Computed values

Compound, System, Functional, Remark, Result
amorphous Hf2Si2O5N2, electrons trapped by the film itself, HSE, this method failed its lab check in oxides; a learned potential made the glass, "CTL standard deviation across sites, (0/-1), relative to E_VBM 0.25 eV; CTL standard deviation across sites, (-1/-2), relative to E_VBM 0.33 eV; CTL standard deviation across sites, (0/-2), relative to E_VBM 0.23 eV"
glassy Si19.2Y10.8La6.1O63.8, -, r2SCAN+rVV10, a learned potential made the glass, specific mass 4.06 g/cc
amorphous Hf74Mg19Al7 oxynitride with 48% N, -, r2SCAN+rVV10, a learned potential made the glass; this method failed its lab check; its conductivities tend to be low, κAF(600 K) 0.915 W/mK
glassy AsSe (atomic ratio As:Se = 11:89), -, r2SCAN+rVV10, a learned potential made the glass; this method failed its lab check; its conductivities tend to be low, κAF(600 K) 0.139 W/mK